- Cu (space group Fm-3m), W-F complex formed by replacing two Cu atoms with one W and one F, 108-site supercell, 2.07 Å apart, on lattice sites 2.53 Å apart, sharing 4 host neighbours: PBEsol on rescaled r²SCAN geometries (remark: the same calculation in r2SCAN missed its lab check on indium's pairs in Cu and Ag) binding energy (positive if they attract) 0.202 eV